Calculated properties

We ran LDA (VWN) on Br (space group Immm, no. 71) (remark: doubtful: it includes the strain energy of another functional's geometry) and found that its energy relative to the Cmce phase is 45.47 meV per atom.
We ran PBEsol+SOC on FeSi2 (space group P6/mmm) (remark: doubtful: it includes the strain energy of another functional's geometry) and found that its energy relative to the Cmce phase is 745.4 meV per atom.
We ran RPA@r2SCAN on CS₂ (space group P3̄m1, no. 164) and found that its energy relative to the Cmce phase is 1271 meV per atom.
We ran SevenNet-0 (machine-learned potential) on CuO (space group Cmce, no. 64) (optimized starting from the Cmc2_1 phase) (remark: doubtful: it includes the strain energy of another functional's geometry) and found that its energy relative to the Cmce phase is 0.440 meV per atom.
We ran PET-OMat-S (machine-learned potential) on CSe₂ (space group P3̄m1, no. 164) (remark: doubtful: it includes the strain energy of another functional's geometry) and found that its energy relative to the Cmce phase is 657.5 meV per atom.